crystal & space group & case & functional & result & experimental value \\
\hline
w-BN & - & - & DFT (LDA) & elastic constant C33 1082 GPa; elastic constant C44 347.7 GPa; ν_VRH 0.117; empirically estimated Vickers hardness 61.20 GPa; speed of sound (longitudinal, polycrystalline) 16.17 km s⁻¹; isotropic aggregate V_S 10.65 km s⁻¹ & Knoop hardness 3400 kgf/mm² (wurtzite), longitudinal speed of sound 16000 m/s (wurtzite, orientational average, inelastic X-ray scattering), transverse speed of sound 11450 m/s (wurtzite, orientational average, inelastic X-ray scattering); BN (cubic, F-43m): Poisson's ratio 0.15 \\
β-Sn3N4 & P63/m & - & DFT (r2SCAN) & elastic constant C33 274.3 GPa; elastic constant C44 35.83 GPa & - \\
Ba2HfZrO6 & P4/mmm & - & DFT-PBEsol & elastic constant C33 338.4 GPa; elastic constant C44 89.80 GPa; ν_VRH 0.245; speed of sound (longitudinal, polycrystalline) 6.453 km s⁻¹; isotropic aggregate V_S 3.748 km s⁻¹; elastic Debye temperature θ_D 508.4 K & - \\
HfZrGe2O8 & I-4 & - & DFT-PBEsol & elastic constant C33 330.5 GPa; elastic constant C44 76.22 GPa; ν_VRH 0.319; speed of sound (longitudinal, polycrystalline) 6.962 km s⁻¹; isotropic aggregate V_S 3.590 km s⁻¹; elastic Debye temperature θ_D 549.3 K & - \\
1T-ZrSe2 & P-3m1 & - & r2SCAN+rVV10 & elastic constant C33 37.25 GPa; elastic constant C44 10.83 GPa; ν_VRH 0.219 & - \\
beta-InSe & - & - & rev-vdW-DF2 & elastic constant C33 36.11 GPa; elastic constant C44 7.82 GPa; ν_VRH 0.278 & - \\
ordered Zr0.5Hf0.5O2 & I-4m2 & - & r2SCAN+rVV10 & elastic constant C33 235.8 GPa; elastic constant C44 19.07 GPa; ν_VRH 0.399; speed of sound (longitudinal, polycrystalline) 6.207 km s⁻¹; isotropic aggregate V_S 2.550 km s⁻¹; elastic Debye temperature θ_D 356.2 K & - \\
ordered Cs0.5K0.5Cl & R-3m & 2 GPa & DFT-PBE & elastic constant C33 30.05 GPa; elastic constant C44 16.71 GPa; ν_VRH 0.327; speed of sound (longitudinal, polycrystalline) 3.457 km s⁻¹; isotropic aggregate V_S 1.752 km s⁻¹; elastic Debye temperature θ_D 179.2 K & - \\
AlN & P-6m2 & - & optB88-vdW & elastic constant C33 34.06 GPa; elastic constant C44 31.47 GPa & - \\
MgHgS2 & P-4m2 & - & WC & elastic constant C33 60.90 GPa; elastic constant C44 22.52 GPa; ν_VRH 0.378; speed of sound (longitudinal, polycrystalline) 3.968 km s⁻¹; isotropic aggregate V_S 1.760 km s⁻¹; elastic Debye temperature θ_D 203.8 K & - \\
ordered Cd0.5Zn0.5Se & R3m & - & DFT (r2SCAN) & elastic constant C33 104.8 GPa; elastic constant C44 18.03 GPa; ν_VRH 0.337; speed of sound (longitudinal, polycrystalline) 3.945 km s⁻¹; isotropic aggregate V_S 1.956 km s⁻¹; elastic Debye temperature θ_D 221.8 K & - \\
BaMg2Bi2 & P-3m1 & - & DFT-PBEsol & elastic constant C33 59.52 GPa; elastic constant C44 25.66 GPa; ν_VRH 0.238; speed of sound (longitudinal, polycrystalline) 3.295 km s⁻¹; isotropic aggregate V_S 1.932 km s⁻¹; elastic Debye temperature θ_D 198.3 K & - \\